Calculated properties

Compound  System  Method  Remark  Soft-mode frequency ω$_s$ in the a direction [cm-1]  Wavenumber of the soft transverse optical phonon polarised along b [cm-1]  ω$_{soft}$ (E ∥ c) [cm-1]  Proportion of the ionic dielectric response along a arising from the soft phonon  Soft-mode fraction of the ionic dielectric tensor component ε$_{ion}$,bb  Relative weight of the soft mode in the phonon part of the permittivity (E ∥ c)
LaLuO$_3$ (perovskite)  (001) layer biaxially strained by +3%, P21/m space group, pseudocubic a axis no longer than b  LDA  the same calculation in r2SCAN+rVV10 missed its lab check; r2SCAN+rVV10 missed a lab check of how strain shifts anatase's soft mode  75  69  126  0.18  0.33  0.16
perovskite SrTiO$_3$/SrHfO$_3$ (110) superlattice  alternating slabs 1 and 1 cation planes thick, cell and ions relaxed without stress, sp. gr. P21, pseudocubic axes ordered a ≤ b  GGA-PBEsol  the same calculation in r2SCAN+rVV10 missed its lab check; the cell is polar, so this may be a frozen ferroelectric's response; omits the quantum motion that keeps real SrTiO3 non-polar  88  88  130  0.12  0.12  0.21
TiO$_2$ in its rutile form  (001) film biaxially strained by +0.5%, space group P42/mnm, indexed on the ideal rutile cell with a ≤ b  LDA  the same calculation in r2SCAN+rVV10 missed its lab check; r2SCAN+rVV10 missed a lab check of how strain shifts anatase's soft mode; undoped rutile TiO2 comes out much too soft  119  119  112  0.98  0.98  1
SrTiO$_3$ perovskite with 2 Nb on Ti sites and 1 strontium vacancy per 8 f.u.  lowest-energy configuration found, zero stress, space group P2, pseudocubic axes with a ≤ b ≤ c  r²SCAN+rVV10  this method missed its lab check; the cell is polar, so this may be a frozen ferroelectric's response; omits the quantum motion that keeps real SrTiO3 non-polar  57  57  80  0.14  0.38  0.13
a (110) superlattice of rock-salt MgO and BeO  4 and 2 cation planes in turn, stress-free, space group P21, pseudocubic axes a ≤ b  LDA  the same calculation in r2SCAN+rVV10 missed its lab check  175  307  249  0.44  0.14  0.26
Ca$_3$Ti$_2$O$_7$ member of the Ruddlesden-Popper homologous series  (001) film at 0% biaxial strain, space group Cmc21, the ideal Ruddlesden-Popper cell's axes a ≤ b  GGA-PBEsol  the same calculation in r2SCAN+rVV10 missed its lab check; the cell is polar, so this may be a frozen ferroelectric's response; r2SCAN+rVV10 missed a lab check of how strain shifts anatase's soft mode  122  122  211  0.39  0.39  0.30
anatase TiO2 with 1 Ga for Ti and 1 Ta for Ti in 8 formula units  lowest arrangement found, stress-free, space group P-42m, the ideal anatase cell's axes a ≤ b  GGA-PBEsol  the same calculation in r2SCAN+rVV10 missed its lab check  242  242  313  0.56  0.56  0.46
SrTiO$_3$ in the perovskite structure with 1 La and 1 Al substituting for Sr and Ti, respectively, per 4 f.u.  lowest-energy configuration found, zero stress, space group P1, pseudocubic axes with a ≤ b ≤ c  GGA-PBEsol  the same calculation in r2SCAN+rVV10 missed its lab check; functionals disagree on whether it's polar; the cell is polar, so this may be a frozen ferroelectric's response; omits the quantum motion that keeps real SrTiO3 non-polar  87  87  145  0.23  0.17  0.18
anatase polymorph of TiO$_2$ with substitution of 1 Ti by Er and 1 O by F in every 8 formula units  lowest-energy configuration found, zero stress, space group Cm, ideal anatase axes with a ≤ b  LDA  the same calculation in r2SCAN+rVV10 missed its lab check; functionals disagree on whether it's polar; the cell is polar, so this may be a frozen ferroelectric's response  270  53  356  0.34  0.17  0.22
rutile TiO2  (110) film clamped to the lattice of RhO2, space group Cmm2, the ideal rutile cell's axes a ≤ b  r²SCAN+rVV10  this method missed its lab check; the cell is polar, so this may be a frozen ferroelectric's response; r2SCAN+rVV10 missed a lab check of how strain shifts anatase's soft mode; undoped rutile TiO2 comes out much too soft  119  119  137  0.67  0.67  0.28
BaTiO$_3$ (perovskite)  (001) epilayer on SrVO$_3$ with no strain relaxation, P4mm structure, pseudocubic coordinates with a ≤ b  LDA  the same calculation in r2SCAN+rVV10 missed its lab check; the cell is polar, so this may be a frozen ferroelectric's response; r2SCAN+rVV10 missed a lab check of how strain shifts anatase's soft mode  187  187  172  0.11  0.11  0.57
perovskite SrTiO$_3$/LaAlO$_3$ (001) superlattice  repeat unit of 1 then 1 cation planes, zero applied stress, space group P4bm, axes a ≤ b of the pseudocubic cell  r²SCAN+rVV10  this method missed its lab check; omits the quantum motion that keeps real SrTiO3 non-polar  125  125  184  0.10  0.10  0.15
Sc-doped rutile TiO$_2$ with 2 Sc replacing Ti and 1 O vacancy per 8 formula units  (101) film strained to lattice-match MoO$_2$, minimum-energy configuration among those sampled, P1 space group, ideal rutile coordinate system  r²SCAN+rVV10  this method missed its lab check; r2SCAN+rVV10 missed a lab check of how strain shifts anatase's soft mode; undoped rutile TiO2 comes out much too soft  201  201  259  0.26  0.16  0.29
perovskite SrTiO3 with 2 Y for Sr and 2 Al for Ti in 8 formula units  one quasi-random cell, stress-free, space group P1, pseudocubic axes a ≤ b ≤ c  LDA  the same calculation in r2SCAN+rVV10 missed its lab check; the cell is polar, so this may be a frozen ferroelectric's response; omits the quantum motion that keeps real SrTiO3 non-polar  140  80  140  0.10  0.19  0.09
TiO$_2$ in its rutile form  (111)-oriented film, pseudomorphic on MoO$_2$, C2/c symmetry, axes of the ideal rutile cell with a ≤ b  LDA  the same calculation in r2SCAN+rVV10 missed its lab check; r2SCAN+rVV10 missed a lab check of how strain shifts anatase's soft mode; undoped rutile TiO2 comes out much too soft  128  128  86  0.18  0.18  0.18
anatase-type TiO$_2$ with Ti-site co-doping by 1 Zn and 2 Sb per 8 formula units  most favorable arrangement found, P2 symmetry, no external stress, a ≤ b in the ideal anatase frame  GGA-PBEsol  the same calculation in r2SCAN+rVV10 missed its lab check  118  118  146  0.14  0.14  0.17
CaTiO$_3$ in the perovskite structure with 2 Y and 2 Al substituting for Ca and Ti, respectively, per 8 f.u.  single quasirandom supercell with P1 symmetry at zero stress, pseudocubic axes a, b, c from shortest to longest  LDA  the same calculation in r2SCAN+rVV10 missed its lab check; the perovskite cell's tilts and polarity may come from its cation order; the cell is polar, so this may be a frozen ferroelectric's response  125  190  131  0.15  0.10  0.14
rutile TiO2  (100) film strained 50% of the way to the lattice of WO2, space group Pnnm, the ideal rutile cell's axes  r²SCAN+rVV10  this method missed its lab check; its symmetry isn't settled; r2SCAN+rVV10 missed a lab check of how strain shifts anatase's soft mode; undoped rutile TiO2 comes out much too soft  130  103  149  0.98  0.99  1
BaTiO$_3$ (perovskite)  (111) film at 0% biaxial strain, space group Cm, pseudocubic axes a ≤ b ≤ c  r²SCAN+rVV10  this method missed its lab check; functionals give different space groups; the cell is polar, so this may be a frozen ferroelectric's response; r2SCAN+rVV10 missed a lab check of how strain shifts anatase's soft mode  176  176  176  0.22  0.12  0.18
TiO$_2$ in its rutile form  (100) film clamped to the lattice of RuO2, space group Pnn2, the ideal rutile cell's axes  r²SCAN+rVV10  this method missed its lab check; the cell is polar, so this may be a frozen ferroelectric's response; r2SCAN+rVV10 missed a lab check of how strain shifts anatase's soft mode; undoped rutile TiO2 comes out much too soft  158  166  212  0.94  0.93  0.98
8-formula-unit SrTiO$_3$ perovskite supercell with 1 Ge substituted for Ti  stress-free, space group R3, pseudocubic axes a ≤ b ≤ c  GGA-PBEsol  the same calculation in r2SCAN+rVV10 missed its lab check; functionals disagree on whether it's polar; the cell is polar, so this may be a frozen ferroelectric's response; its symmetry isn't settled; omits the quantum motion that keeps real SrTiO3 non-polar  19  19  19  0.14  0.14  0.14
perovskite SrTiO$_3$/CaZrO$_3$ (111) superlattice  2 and 2 cation planes in turn, stress-free, space group R3, pseudocubic axes a ≤ b ≤ c  LDA  the same calculation in r2SCAN+rVV10 missed its lab check; the cell is polar, so this may be a frozen ferroelectric's response; omits the quantum motion that keeps real SrTiO3 non-polar  239  239  228  0.19  0.16  0.10
MgO:Be (rock salt, 1 Be_Mg in 16 f.u.)  film orientation (001), biaxial strain -1%, space group Cm (No. 8), pseudocubic frame with a ≤ b  GGA-PBEsol  the same calculation in r2SCAN+rVV10 missed its lab check; r2SCAN+rVV10 missed a lab check of how strain shifts anatase's soft mode  398  398  346  0.10  0.10  0.25
SrTiO$_3$ (perovskite)  (111) film clamped to the lattice of SrRuO3, space group Cc, pseudocubic axes a ≤ b ≤ c  r²SCAN+rVV10  this method missed its lab check; functionals disagree on whether it's polar; the cell is polar, so this may be a frozen ferroelectric's response; r2SCAN+rVV10 missed a lab check of how strain shifts anatase's soft mode; omits the quantum motion that keeps real SrTiO3 non-polar  31  32  32  0.23  0.21  0.21